Simulation summary

[SevenNet-l3i5 (machine-learned potential)] SiC in P63/mmc: structural energy difference relative to the P63mc form = 875.0 meV atom⁻¹
[DFT-LDA] BaPdO3 in #194: structural energy difference relative to the P63mc form = 14.91 meV atom⁻¹
[HSE06 hybrid DFT] CaAuAs in #187 (remark: doubtful: it includes the strain energy of another functional's geometry): structural energy difference relative to the P63mc form = 42.57 meV atom⁻¹